Simulation summary

According to r2SCAN+rVV10, Bi2 O3 (No. 45) has an energy of formation of -1.33 eV/atom. In the lab, Bi2 O3 (P21/c) shows a formation enthalpy of -1.19 eV/atom.